Computed values

crystal & space group & case & method & remark & result \\
\hline
amorphous SiOCN with 11% H (modelled as Si40O40N18C10H14) & - & one NH3 molecule, at one cell's lowest site, centred 2.18 Å from the nearest atom of the undisturbed glass, closest contact N to H 2.12 Å & PBE0-D3(BJ) on r2SCAN+rVV10 geometries & not checked against measurements; the glass is a bond-switching model & solution energy (from the free gas, negative if bound) -0.65 eV \\
hydrogenated amorphous silicon carbide (SiC:H) with 42% H (modelled as Si40C44H60) & - & one N2 molecule, at one cell's lowest site, centred 2.3 Å from the nearest atom of the undisturbed glass, closest contact N to H 2.43 Å & r2SCAN on r2SCAN+rVV10 geometries & not checked against measurements; the glass is a bond-switching model & solution energy (from the free gas, negative if bound) 0.27 eV \\
an extra Bi atom in organosilicate glass (SiCOH) with two methyl groups to three Si & - & charge -1, Fermi level at mid-gap, mean over cells' lowest sites & PBEsol on r2SCAN geometries & not checked against measurements; the glass is a bond-switching model & solution energy (against bulk Bi) 4.05 eV; solution energy (against a free Bi atom) 1.14 eV \\
an extra Cu atom in amorphous SiO2 with one OH group to six Si & - & charge -1, Fermi level at mid-gap, mean over cells' lowest sites & DD-PBE0 on r2SCAN geometries & not checked against measurements; the glass is a bond-switching model & solution energy (against a free Cu atom) 1.10 eV \\
TiSi$_2$ & Cmcm, orthorhombic & V_Ti–O complex, O neighboring 3 Si, incl. Ti vacancy formation, μ_O from O$_2$(g), μ_Ti from pure Ti & DFT (r2SCAN) & not checked against measurements & solution energy (without zero-point energy) 1.22 eV; solution energy (with zero-point energy) 1.25 eV \\
Mo & Im-3m & interstitial N, most stable site, N next to 6 Mo, N taken from NH3 with release of H2 & RPBE on rescaled r2SCAN geometries & the same calculation in r2SCAN missed its lab check on heats of solution & solution energy (without zero-point energy) 1.77 eV; solution energy (with zero-point energy from r2SCAN) 1.36 eV \\
NiAl & Pm-3m & interstitial S, most stable site, S taken from H2S with release of H2 & r2SCAN+rVV10 on rescaled r2SCAN geometries & not checked against measurements & solution energy (without zero-point energy) 4.32 eV; solution energy (with zero-point energy from r2SCAN) 4.25 eV \\
sodium interstitial in amorphous Y$_2$O$_3$ & - & charge q = +1, E$_F$ − E$_{VBM}$ = E$_g$/2, mean of the per-cell minimum-energy sites & DFT (r2SCAN) & not checked against measurements; a learned potential made the glass; the glass settled further in some cells & solution energy (against bulk Na) -1.28 eV; solution energy (against a free Na atom) -2.35 eV \\
rhodium interstitial in amorphous TiB$_2$ & - & relaxation started from the biggest holes in the network, averaged over sites & DFT (r2SCAN) & not checked against measurements; a learned potential made the glass; the glass settled further at some sites & solution energy (against bulk Rh) -1.09 eV \\
ruthenium interstitial in amorphous Y$_2$Si$_2$O$_7$ & - & for q = 0, averaged over cells with only the lowest-energy site of each counted & DD-PBE0 on r2SCAN geometries & not checked against measurements; a learned potential made the glass & solution energy (against a free Ru atom) -1.55 eV \\
Ta$_2$AlC & P6$_3$/mmc, hexagonal & Ru incorporated on the Al sublattice & RPBE on r2SCAN geometries & not checked against measurements & solution energy (against bulk Ru and bulk Al) 0.79 eV \\
interstitial In solute atom in hydrogen-containing amorphous silicon nitride (SiN:H, 20% H) & - & charge q = +1, E$_F$ − E$_{VBM}$ = E$_g$/2, mean of the per-cell minimum-energy sites & DFT (r2SCAN) & not checked against measurements; the glass is a bond-switching model; the guest binds to a flaw of the glass in some cells & solution energy (against bulk In) 1.36 eV; solution energy (against a free In atom) -1.04 eV \\